crystal; symmetry; case; functional; result; experimental value
WMoSTe₂Se; Pmn2₁; under biaxial strain of +2.4% in the (010) plane; PBE+D3(BJ); volume 22.1 Å³ per atom; -
Ta₃VS₁₀; Pm; -; PBEsol; volume 26.4 Å³ per atom; -
CoNiCu2; Imm2; +3% uniaxial strain along [001]; EAM (force field); volume 11.7 Å³ per atom; -
ScGa2AlO6; Cm; -; PBE; mean electron mass 0.34 electron masses; -
rocksalt SnSb; -; +1% axial strain in the [001] direction; PBEsol; "density of states within about 0.2 eV of the Fermi level 0.454 states/eV per atom; mean Fermi velocity 13.44 10⁵ m/s; energy relative to the unstrained cell 1.247 meV/atom; uniaxial stress, positive in tension 1.347 GPa"; -
GaSb; P4/mmm; -; LDA (VWN); computed band gap 0.00 eV; GaSb (zinc blende, F-43m): band gap 0.73 eV (300 K, direct)
ordered Zr₀.₂₅Ti₀.₇₅Si; Cc; +1.5% (001) biaxial strain, out-of-plane dimension fixed; PET-MAD-S 1.6 (machine-learned potential); "energy relative to the unstrained cell 6.988 meV/atom; mean in-plane stress, positive in tension 4.644 GPa"; -
Si2CO6; C2; at 4 GPa; LDA; computed band gap 6.48 eV; -
3C-SiC; -; +1% (001) biaxial strain, out-of-plane dimension fixed; PW91; "energy relative to the unstrained cell 3.102 meV/atom; mean in-plane stress, positive in tension 4.922 GPa"; -
Ba₂TiZrO₆; P4/mmm; +1% axial strain in the [100] direction; PBEsol; "energy relative to the unstrained cell 1.005 meV/atom; uniaxial stress, positive in tension 2.588 GPa"; -
Cd₅OSe₄; I4/mmm; -; MACE-MPA-0 (machine-learned potential); energy of formation -0.55 eV per atom; -
ZnGeN₂; P6̄m2; with the lattice vectors of ZnSiN₂; r2SCAN+D3(BJ)-ATM; "density of states within about 0.2 eV of the Fermi level 0.259 states/eV per atom; mean Fermi velocity 4.473 10⁵ m/s"; -
ordered W₀.₅Mo₀.₅O₃; P2₁/m; -3% axial strain in the [001] direction; r2SCAN+rVV10; computed smallest direct gap 2.423 eV; -
ordered Hf₀.₅Zr₀.₅N; P3m1; -; WC; density of states within about 0.4 eV of the Fermi level 0.255 states/eV per atom; -
Cd₄Pb₂S₃Se₃; P3m1; -; r2SCAN; energy of formation -0.64 eV per atom; -
InSn₅; F222; under biaxial strain of -2% in the (001) plane; LDA; density of states within about 0.2 eV of the Fermi level 0.511 states/eV per atom; -